{"compound": "ThNi2", "space_group": "P6/mmm", "method": "r2SCAN", "total magnetic moment per atom [μB per atom]": 0.00}
{"compound": "double perovskite Ba₂ScNbO₆", "space_group": "Fm3̄m", "method": "r2SCAN+rVV10", "formation energy from the elements [eV/atom]": -3.50}
{"compound": "As8 In7 Ir1 S32", "space_group": "I4̄", "method": "r2SCAN+rVV10", "modulus of elasticity in shear [GPa]": 12, "Young's modulus [GPa]": 31}
{"compound": "Pb3 Zr5", "space_group": "P6₃/mcm", "method": "r2SCAN+rVV10", "modulus of elasticity in shear [GPa]": 47, "Young's modulus [GPa]": 123}